Simulation summary

r²SCAN+rVV10 predicts that a bilayer of WSSe (S-W-Se from the bottom) on MoSSe (Se-Mo-S from the bottom) sliding from AbA BaB to AbA CbC stacking (stacking sequence read from the bottom up, capital letters denote anions, lattice-matched by strain) (remark: not checked against measurements) has a switchable 2D polarization (half the absolute change in out-of-plane dipole moment per unit area) of 0.010 pC/m, an AbA BaB interlayer binding energy of 21.60 meV/Å², a sliding energy barrier from AbA BaB stacking of 19.19 meV per unit cell, an interlayer slip barrier per unit area from the AbA BaB-stacked structure of 2.116 meV/Å², an interlayer sliding barrier starting from AbA CbC stacking of 8.18 meV per unit cell and a maximum lateral restoring force per unit area for interlayer sliding out of AbA BaB stacking of 494 MPa.